Calculated properties

triclinic AlInGa2S4Se2 [P1], +2.4% axial strain in the [010] direction; HSE06; computed energy band gap 1.7 eV
tetragonal Ta2Co [I4/mcm], -2% isotropic strain within the (110) plane; HSE06; computed energy band gap 0.0 eV; vs measured: unstrained Ta2Co (C16, I4/mcm): band gap = 0 eV (a metal, no gap)
Co5Si [Amm2]; r2SCAN; computed energy band gap 0.0 eV
tetragonal KHI2 [I4/mcm]; r2SCAN+D3(BJ)-ATM; computed energy band gap 4.2 eV
orthorhombic La2Ni8SiGe [Immm]; MS1; computed energy band gap 0.0 eV
tetragonal CuAlSe2 [P4_2/m]; HSE06; computed energy band gap 3.6 eV; vs measured: CuAlSe2 (chalcopyrite, I-42d): band gap = 2.71 eV
orthorhombic Co4Pt [Immm], lattice parameters set to Co4Ni values; PBEsol+DMFT; computed energy band gap 0.0 eV
B2 CsI, external pressure of 2 GPa; vdW-DF; computed energy band gap 4.4 eV; vs measured: CsI (Pm-3m) at ambient pressure: band gap = 6.37 eV
HfRhBi [F-43m]; HSE06; computed energy band gap 0.8 eV
PdPtF6 [R-3]; HSE06 (remark: doubtful: it relaxed to a cell whose proportions differ from the given one's by over 8%); computed energy band gap 0.0 eV
VAu [P4/nmm]; N12; computed energy band gap 0.0 eV
D019 YMg3 [P6_3/mmc]; N12-SX; computed energy band gap 0.0 eV
monoclinic Co2NiSi3P6 [C2], -2.4% isotropic strain within the (010) plane; HSE06 (remark: doubtful); computed energy band gap 0.2 eV
monoclinic In2SeS [Cm], +1% axial strain in the [010] direction; LDA (VWN); computed energy band gap 1.0 eV
monoclinic Zr2AsPTeSe [Cm]; rev-vdW-DF2; computed energy band gap 0.0 eV
Rb2CdZrO4 [I-4]; HSE06; computed energy band gap 4.2 eV
cubic KNa2Sb [Fm-3m]; HSE03; computed energy band gap 1.4 eV; vs measured: band gap = 1.0 eV
tetragonal Al5PAs4 [I-4m2]; HSEsol; computed energy band gap 2.0 eV
BaAl2H2 [P-3m1]; HSE06; computed energy band gap 0.0 eV
tetragonal AlBN2 [P-4m2], external pressure of 7.5 GPa; r2SCAN; computed energy band gap 3.6 eV
orthorhombic MoNAs [Cmc2_1]; PBEsol+DMFT; computed energy band gap 0.0 eV
tetragonal MgYLa2O [P4/mmm]; SCAN; computed energy band gap 0.0 eV
tetragonal BeZnS2 [P-4m2], uniaxial ε_[001] = +3%, ε⊥ = 0; HSE06; computed energy band gap 4.1 eV
hexagonal Sc3Pd2Zn3 [P-62m]; HSE06; computed energy band gap 0.0 eV
cubic Na2OsZnC6N6 [Fm-3m]; r2SCAN; computed energy band gap 3.0 eV
monoclinic K3Lu3Se4S2 [C2/m]; HSE06; computed energy band gap 3.1 eV
Mg2Pb4Se5Te [P3m1]; GW (G₀W₀@HSE06); computed energy band gap 1.7 eV
tetragonal PtNi2Co3 [P4/mmm], lattice parameters set to PtNi2Al3 values; HSE06; computed energy band gap 0.0 eV
tetragonal Li2AgSbS4 [I-42m]; optB88-vdW; computed energy band gap 1.3 eV
Fr5CuO2Po [P4/mmm]; HSE06; computed energy band gap 1.3 eV
tetragonal Sc3CoIrSn [I4/mmm]; r2SCAN (remark: doubtful: it relaxed to a cell whose proportions differ from the given one's by over 8%); computed energy band gap 0.0 eV
ScTlSnBr6 [P312], +1.5% uniaxial strain along [1-100]; HSE06; computed energy band gap 3.5 eV